Simulation summary

Formula  Symmetry  System  Functional  Calculated minimum direct energy gap [eV]  Median photon energy hν for optical transitions [eV]
Zn5MgS6  C222  -3% uniaxial strain along [001], other dimensions held  evGW0@PBEsol  3.816  7.942